{"formula": "magnesium nickel oxide Mg₃NiO₄", "sg": "Cmmm", "xc": "rigid-ion Morse (force field)", "Voigt–Reuss–Hill shear modulus [GPa]": 104.4, "Hill Young's modulus EH [GPa]": 261.1, "maximum zone-centre phonon frequency ω_max of the modelled cell [cm⁻¹]": 699.6, "Poisson's ratio νH in the Hill approximation": 0.250, "polycrystalline P-wave velocity [km/s]": 8.538, "transverse sound velocity vt of the polycrystalline aggregate [km/s]": 4.928}
{"formula": "K2CdGeO4", "sg": "I-4", "xc": "r²SCAN", "Voigt–Reuss–Hill shear modulus [GPa]": 15.88, "Hill Young's modulus EH [GPa]": 43.32, "elastic stiffness c11 [GPa]": 120.1, "elastic stiffness c12 [GPa]": 34.66, "elastic stiffness c13 [GPa]": 47.43}
{"formula": "Mg3La3Pt2Li", "sg": "P-62m", "xc": "PET-OMat-S (machine-learned potential)", "Voigt–Reuss–Hill shear modulus [GPa]": 20.13, "Hill Young's modulus EH [GPa]": 53.53, "elastic stiffness c11 [GPa]": 74.46, "elastic stiffness c12 [GPa]": 35.07, "elastic stiffness c13 [GPa]": 45.64, "elastic stiffness c33 [GPa]": 70.99}
{"formula": "Sc-Hf-Lu-Ti compound ScHfLuTi₅", "sg": "Amm2", "xc": "MACE-MPA-0 (machine-learned potential)", "Voigt–Reuss–Hill shear modulus [GPa]": 42.59, "Hill Young's modulus EH [GPa]": 111.1, "Poisson's ratio νH in the Hill approximation": 0.305, "polycrystalline P-wave velocity [km/s]": 4.747, "transverse sound velocity vt of the polycrystalline aggregate [km/s]": 2.515, "θD from elastic constants [K]": 310.1}
{"formula": "IrNiAg3Ru2", "sg": "Cm", "xc": "SevenNet-l3i5 (machine-learned potential)", "Voigt–Reuss–Hill shear modulus [GPa]": 34.18, "Hill Young's modulus EH [GPa]": 95.83, "Poisson's ratio νH in the Hill approximation": 0.402, "polycrystalline P-wave velocity [km/s]": 4.159, "transverse sound velocity vt of the polycrystalline aggregate [km/s]": 1.683, "θD from elastic constants [K]": 228.7}
{"formula": "La₂SbSe", "sg": "Imma", "xc": "PET-OMat-S (machine-learned potential)", "Voigt–Reuss–Hill shear modulus [GPa]": 29.76, "Hill Young's modulus EH [GPa]": 76.47, "maximum zone-centre phonon frequency ω_max of the modelled cell [cm⁻¹]": 159.8, "energy relative to the R3̄m ordering [meV per atom]": 8.149, "Poisson's ratio νH in the Hill approximation": 0.285, "polycrystalline P-wave velocity [km/s]": 3.980}
{"formula": "Cr-Ru compound CrRu₃", "sg": "Pm3̄m", "case": "using the CrCo₃ cell parameters", "xc": "MACE-MPA-0 (machine-learned potential)", "Voigt–Reuss–Hill shear modulus [GPa]": 257.6, "Hill Young's modulus EH [GPa]": 697.1, "elastic stiffness c11 [GPa]": 1044, "elastic stiffness c12 [GPa]": 665.8, "elastic stiffness c44 [GPa]": 316.8, "Poisson's ratio νH in the Hill approximation": 0.353}
{"formula": "magnesium copper indium telluride MgCuInTe₃", "sg": "Cm", "xc": "r²SCAN", "Voigt–Reuss–Hill shear modulus [GPa]": 17.97, "Hill Young's modulus EH [GPa]": 47.46, "Poisson's ratio νH in the Hill approximation": 0.321, "polycrystalline P-wave velocity [km/s]": 3.639, "transverse sound velocity vt of the polycrystalline aggregate [km/s]": 1.869}
{"formula": "Ca₂ZnSeO₆", "sg": "R3", "case": "using the Ca₂ZnWO₆ cell parameters", "xc": "GGA-PBEsol", "Voigt–Reuss–Hill shear modulus [GPa]": 27.72, "Hill Young's modulus EH [GPa]": 70.88, "elastic stiffness c11 [GPa]": 170.2, "elastic stiffness c12 [GPa]": 77.34, "elastic stiffness c13 [GPa]": 12.46}
{"formula": "Hf5Os4Co", "sg": "P4/mmm", "xc": "MACE-MPA-0 (machine-learned potential)", "Voigt–Reuss–Hill shear modulus [GPa]": 97.51, "Hill Young's modulus EH [GPa]": 253.3, "elastic stiffness c11 [GPa]": 355.0, "elastic stiffness c12 [GPa]": 145.8, "elastic stiffness c13 [GPa]": 143.4, "elastic stiffness c33 [GPa]": 319.1}
{"formula": "La3Cd2Sn2", "sg": "Immm", "xc": "MACE-MPA-0 (machine-learned potential)", "Voigt–Reuss–Hill shear modulus [GPa]": 20.72, "Hill Young's modulus EH [GPa]": 54.00, "Poisson's ratio νH in the Hill approximation": 0.303, "polycrystalline P-wave velocity [km/s]": 3.309, "transverse sound velocity vt of the polycrystalline aggregate [km/s]": 1.758, "θD from elastic constants [K]": 186.0}
{"formula": "Sr₂AuO₂I", "sg": "R3̄m", "case": "using the Ba₂AuO₂I cell parameters", "xc": "MACE-MPA-0 (machine-learned potential)", "Voigt–Reuss–Hill shear modulus [GPa]": 8.74, "Hill Young's modulus EH [GPa]": 22.91, "elastic stiffness c11 [GPa]": 38.65, "elastic stiffness c12 [GPa]": 12.10, "elastic stiffness c13 [GPa]": 8.15, "elastic stiffness c33 [GPa]": 47.37}